Simulation summary

V₂WMn (P4/mmm) by r²SCAN → total DOS at the Fermi energy calculated with SOC 0.43 per eV per atom, SOC-corrected cohesive energy 5.12 eV atom⁻¹
La6Bi2SbTe3 (C2/m) by r2SCAN+rVV10 → total DOS at the Fermi energy calculated with SOC 0.45 per eV per atom
Ni₃Pd₂Pt₆ (P1̄) by r²SCAN → total DOS at the Fermi energy calculated with SOC 0.96 per eV per atom
Ca₇Bi₃O₂ (Cmmm) by r2SCAN+rVV10 → total DOS at the Fermi energy calculated with SOC 0.32 per eV per atom
Ta₅Cr₄Mn (P4/mmm) by r²SCAN → total DOS at the Fermi energy calculated with SOC 0.64 per eV per atom, SOC-corrected cohesive energy 5.45 eV atom⁻¹
RaRh₄O₈ (R3̄m) by r²SCAN → total DOS at the Fermi energy calculated with SOC 0.50 per eV per atom
Y₂Fe₃Sn₅ (C2/m) by r²SCAN → total DOS at the Fermi energy calculated with SOC 0.43 per eV per atom
Ta3Nb4Au (Pmmm) by r²SCAN → total DOS at the Fermi energy calculated with SOC 0.91 per eV per atom